Calculated properties

1. wurtzite manganese(II) selenide(10-10) surface, d_slab = 3.6 Å: HSE06 (remark: not the ground state) electron affinity 2.90 eV
2. Zn4RuO6 [R-3c]: HSE06 net magnetic moment 0.18 μB per atom
3. ordered Nb2.5Ta0.5Ge2 [P4/m]: SevenNet-l3i5 (machine-learned potential) shear modulus (Hill average) 72.84 GPa, Young's modulus (Hill average) 190.2 GPa, elastic constant C11 240.1 GPa, elastic constant C12 114.4 GPa, elastic constant C13 130.5 GPa, elastic constant C33 233.4 GPa
4. NaAlPH [P63mc]: HSE06 computed widest gap near the Fermi level 3.162 eV, computed gap between filled and empty levels 3.162 eV
5. HfPtAl [P-62c]: r²SCAN+D3(BJ)-ATM density of states within about 0.4 eV of the Fermi level 0.359 states/eV per atom
6. Rb2MnI6(1 1 1) surface [Fm-3m], d_slab = 12.8 Å: r2SCAN computed band gap 0.00 eV
7. BiSbSi3S9 [P63]: LAK (remark: doubtful: it includes the strain energy of another functional's geometry) formation energy -0.55 eV per atom
8. BeCdHg6Se8 [P-42m], neutral Se-site vacancy (next to 1 Cd and 3 Hg), calculated in a cell of 32 atoms: HLE17 computed widest gap near the Fermi level 0.845 eV, computed gap between filled and empty levels 0.845 eV
9. SiGeSb2Se6 [R3]: r²SCAN+D3(BJ) hole mass (harmonic mean over directions) 0.572 m_e, shear modulus (Hill average) 15.34 GPa, Young's modulus (Hill average) 39.04 GPa, energy of mixing from SiSbSe3 and GeSbSe3 in the R-3 structure -1.647 meV/atom, Poisson's ratio (Hill average) 0.273
10. Ni6Zn2N, film, in (111) orientation,, around 12 Å in thickness, indices relative to the ordered structure's axes, outermost Ni exchanged for Cu: N12 density of states within about 0.2 eV of the Fermi level 0.556 states/eV per atom
11. FeCo5Pd2 [P3m1], (11-20) surface, 3.8 Å film: HSE06 (remark: doubtful: the cells may be in different spin or electronic states, so their differences needn't come from the stated change) work function 4.39 eV
12. ZrPd14Au [P4/mmm], neutral C interstitial, 32-atom cell: r2SCAN largest shift of a host atom 0.093 Å